{"formula": "monoclinic hafnium oxide", "case": "aluminum–copper defect pair (Al(Hf)–Cu(i)), charge +1, spin 1/2, about C1 symmetry, nucleus: O with 1 Cu at 1.90 Å, 1 Al at 2.13 Å and 2 Hf at 2.18 to 2.25 Å, 1.9 Å from the atom with the most spin", "xc": "r2SCAN on HSE06 geometries", "remark": "in a test radical the isotropic part was over 25% off the all-electron value", "isotropic ¹⁷O hyperfine constant A_iso [MHz]": -36.0, "uniaxial hyperfine constant b of the oxygen-17 nucleus (A∥ = a + 2b) [MHz]": -20.0}